{"compound": "amorphous Al2O3 with a BeSb overlayer", "method": "r²SCAN", "remark": "a learned potential made the glass", "work function of the parted electrode [eV]": 4.14, "unrelaxed work of separation [J/m²]": 1.41}